First-principles data

When Zr4GeSb7 (Pm) is calculated with r2SCAN meta-GGA, the formation energy from the elements is -0.6 eV/atom.
When Ga2WTi3 (P4/mmm) is calculated with r2SCAN meta-GGA, the formation energy from the elements is -0.4 eV/atom.